DFT results

Task: estimate the DFT (r2SCAN) result for TaOsAgO6 (P312) (-2% biaxial strain in the (0001) plane).
Answer: lattice parameter along the a axis 5.123 angstrom, unit-cell edge length c 4.921 angstrom, crystallographic density D_x 8.536 g/cm³, mean nearest-neighbour distance 1.990 angstrom, min. Ag–1NN distance 2.322 angstrom and longest center-to-vertex distance in the Ag coordination polyhedron 2.322 angstrom

Task: estimate the WC result for Cu5MnSb (P4/mmm).
Answer: average DOS within approximately ±0.2 eV of the Fermi level 0.466 states/eV per atom, spin polarization around the Fermi energy -24.76 % and largest on-site spin moment 3.476 Bohr magnetons

Q: What does DFT (r2SCAN) give for CuFeAg2P2O8 (P-4) (+3% strain along [001], no Poisson relaxation)?
A: The mean nearest-neighbour distance is 1.731 angstrom, the min. Fe–1NN distance is 1.973 angstrom and the longest center-to-vertex distance in the Fe coordination polyhedron is 1.973 angstrom.

Task: estimate the rev-vdW-DF2 result for TaHf2S2Se4 (Cm).
Answer: formation energy -1.26 eV per atom

Task: estimate the DFT-PBEsol result for tetrabasic lead sulfate (Pb5SO8) (under biaxial strain of +2% in the (001) plane).
Answer: calculated energy gap 2.36 eV

Task: estimate the DFT-PBEsol result for InNiPd2 (P4/mmm).
Answer: v_L (polycrystal) 4.772 km/s, S-wave velocity of the polycrystalline material 2.296 km/s and Θ_D (elastic) 313.8 K

Q: What does DFT-PBEsol give for CrLiRb2I6 (P-3m1) (under biaxial strain of -2.25% in the (0001) plane)?
A: The mean atomic volume is 35.5 Å^3/atom.

Task: estimate the DFT (LDA) result for chalcopyrite AlAgSe2.
Answer: orientationally averaged effective hole mass (harmonic average) 0.309 mₑ

Task: estimate the DFT (LDA) result for NbNi2Si (Fm-3m) (remark: without LO-TO splitting).
Answer: highest optical phonon frequency at Γ 271 1/cm

Task: estimate the hybrid DFT (HSE06) result for Co2IrNi (P4/mmm).
Answer: average DOS within approximately ±0.2 eV of the Fermi level 0.360 states/eV per atom, spin polarization around the Fermi energy -41.12 % and largest on-site spin moment 2.182 Bohr magnetons

Task: estimate the DFT-PBEsol result for AuSbAs (P213) (remark: without LO-TO splitting).
Answer: highest optical phonon frequency at Γ 192 1/cm

Task: estimate the DFT (r2SCAN) result for GaSc3Ba2O8 (P3) (remark: doubtful).
Answer: orientationally averaged effective hole mass (harmonic average) 2.846 mₑ

Task: estimate the OFR2 result for MoTaHf2Ge2 (Pmc21) (remark: doubtful: it includes the strain energy of another functional's geometry).
Answer: formation energy -0.63 eV per atom

Task: estimate the r2SCAN+rVV10 result for FeB (P-6m2) (+1.5% strain along [1-100], no Poisson relaxation).
Answer: average DOS within approximately ±0.2 eV of the Fermi level 0.414 states/eV per atom, mean Fermi speed 3.865 10⁵ m/s, strain-induced change in total energy 2.730 meV/atom and uniaxial tensile stress (negative in compression) 7.228 GPa

Task: estimate the DFT-PBEsol result for SnCaS2 (Imma).
Answer: mean atomic volume 23.4 Å^3/atom

Task: estimate the HISS result for Mg3Co2Mn (P4/mmm) (remark: doubtful: it relaxed to a cell whose proportions differ from the given one's by over 8%).
Answer: calculated energy gap 0.00 eV

Q: What does PET-OMat-S (machine-learned potential) give for MnCoY2CSi2 (Cm)?
A: The formation energy is -0.72 eV per atom.

Task: estimate the r2SCAN+rVV10 result for FePt3Ni2 (P1) (P1 order).
Answer: average DOS within approximately ±0.4 eV of the Fermi level 0.760 states/eV per atom, spin polarization around the Fermi energy -55.10 % and largest on-site spin moment 3.397 Bohr magnetons

Q: What does DFT-PBEsol give for ZnSr3Sb2O9 (P-3m1) (remark: doubtful)?
A: The orientationally averaged effective hole mass (harmonic average) is 0.976 mₑ.

Q: What does DFT-PBEsol give for an atomically thin sheet of InC12 (remark: doubtful)?
A: The electron work function is 3.57 eV.

Q: What does DFT (LDA) give for RbCsO2 (Aem2) (C2 site ordering, fraction of unlike pairs = 50%)?
A: The mean atomic volume is 21.7 Å^3/atom.

Q: What does PBEsol+DMFT give for WNb3CN2 (Imm2)?
A: The max. long-lived d moment (PM state) is 0.094 Bohr magnetons, the largest unscreened (instantaneous) d-shell local moment is 1.650 Bohr magnetons and the ratio of the quasiparticle effective mass to the band mass is 1.065.

Q: What does hybrid DFT (HSE06) give for In4CuCo2 (C2/m)?
A: The magnetic moment is 0.48 μ_B/atom.

Q: What does MEAM (force field) give for FePt (R-3m)?
A: The energy relative to the P4/mmm phase is 161.7 meV/atom.

Task: estimate the hybrid DFT (HSE06) result for CrCdKBr6 (P312).
Answer: mean atomic volume 33.6 Å^3/atom

Q: What does DFT-PBEsol give for Ge5Si4C (Imm2) (under biaxial strain of +0.5% in the (001) plane)?
A: The mean atomic volume is 19.0 Å^3/atom.

Q: What does PET-OMAD-S (machine-learned potential) give for AlIn2N2Sb (P3m1)?
A: The formation energy is -0.12 eV per atom.

Q: What does rev-vdW-DF2 give for N (P63/mmc) (at p = 1.5 GPa)?
A: The 50th-percentile optical transition energy is 10.71 eV.

Q: What does DFT (r2SCAN) give for CdZnCu4Si2S4Se4 (P1) (+0.5% strain applied along the [010] axis)?
A: The electron effective mass is 0.17 mₑ.

Q: What does MS0 give for PtZrMg (P-62m)?
A: The formation energy is -0.83 eV per atom.

Task: estimate the DFT (r2SCAN) result for Sn4Au2Ag (R-3m).
Answer: mean atomic volume 24.0 Å^3/atom

Task: estimate the rev-vdW-DF2 result for Hf3ZrS8 (R-3m) (+2.4% uniaxial strain along [1-100]).
Answer: electron effective mass 0.45 mₑ